We ran r2SCAN meta-GGA on monoclinic Y2RhAl (P2_1/m, monoclinic) and found that its electrons per atom (filled shells, Y 4d) is 1.9, its band centre from the Fermi level (filled shells, Y 4d) is -1.84 eV, its electrons per atom (filled shells, Rh 4d) is 8.4, its band centre from the Fermi level (filled shells, Rh 4d) is -2.66 eV, its electrons per atom (filled shells, Al 3p) is 2.3 and its band centre from the Fermi level (filled shells, Al 3p) is -2.04 eV.

We ran r2SCAN meta-GGA on orthorhombic SrSc2S4 (Cmcm, orthorhombic) and found that its nearest neighbours (Sc–S) is 2.51 Å and its nearest neighbours (Sr–S) is 2.90 Å.

We ran HSE06 hybrid DFT on orthorhombic KNb2PS10 (Pca2_1, orthorhombic) and found that its theoretical band gap is 2.39 eV.

When Rb3TbEr2S6 (C2/m) is calculated with r2SCAN+rVV10 shifted to the HSE06 gap, the refractive index at 589 nm (perpendicular to the ab plane) is 2.17, the refractive index at 589 nm (along b) is 2.28 and the refractive index at 589 nm (along a) is 2.28.

When orthorhombic V2Ru5P (Pbam, orthorhombic) is calculated with r2SCAN meta-GGA, the nearest neighbours (Ru–P) is 2.39 Å and the nearest neighbours (V–Ru) is 2.49 Å.

We ran r2SCAN meta-GGA on orthorhombic CaAuInGa (Amm2, orthorhombic) and found that its states at Fermi level with spin-orbit coupling is 0.27 per eV per atom.

When monoclinic Sr2LaRhO6 (P2_1/c, monoclinic) is calculated with r2SCAN meta-GGA, the plasma frequency is 1.10 eV, the rms Fermi velocity is 1.39 ×10⁵ m/s, the resistivity times mean free path is 61.9 ×10⁻¹⁶ Ω m², the lowest plasma frequency is 0.93 eV, the highest plasma frequency is 1.24 eV and the resistivity times mean free path along best axis is 49.6 ×10⁻¹⁶ Ω m².

When (H3O)(H2)Cl·2H2O (Cc) is calculated with r2SCAN+rVV10, the nearest neighbours (H–H) is 0.75 Å, the nearest neighbours (O–H) is 0.98 Å and the nearest neighbours (H–Cl) is 1.95 Å.

We ran HSE06 hybrid DFT on monoclinic CuIrTe4 (C2/m, monoclinic) and found that its theoretical band gap is 0.00 eV.

When tetragonal ordered Mg3In0.75Al0.25 (P4/mmm, tetragonal) is calculated with r2SCAN meta-GGA, the electrons per atom (filled shells, In 5s) is 1.7, the band centre from the Fermi level (filled shells, In 5s) is -5.60 eV, the electrons per atom (filled shells, In 5p) is 3.5, the band centre from the Fermi level (filled shells, In 5p) is -2.50 eV, the electrons per atom (filled shells, Al 3p) is 3.5 and the band centre from the Fermi level (filled shells, Al 3p) is -2.41 eV.

When tetragonal Ti2TaIn (P4/mmm, tetragonal) is calculated with r2SCAN meta-GGA, the permittivity at 633 nm (ε1) is 6.6 and the permittivity at 633 nm (ε2) is 22.

We ran r2SCAN+rVV10 on tetragonal GaSnSe2 (I4/mcm, tetragonal) and found that its absorption of a small sphere in water (400 to 700 nm) is 12 μm²/μm³ and its absorption of a small sphere in water (700 to 1350 nm) is 8.3 μm²/μm³.